Simulation summary

- PdCuZnAl (#99), V_Zn^{0}, 32-atom simulation cell, with respect to the elemental phases: DFT (r2SCAN) defect formation enthalpy ΔHf 1.32 eV
- Ti2TaZn6 (#191), Ta_Zn^{0}, calculated in a cell of 27 atoms: DFT (r2SCAN) mean outward relaxation of the nearest neighbours around the defect 0.133 Å, maximum atomic displacement in the host lattice 0.142 Å
- Ta4Nb3W3 (#38): DFT (PBEsol) incompressibility 227 GPa
- Sc3As2Se (Immm): rMS-RPBEl (remark: doubtful: it includes the strain energy of another functional's geometry) ΔHf -1.52 eV/atom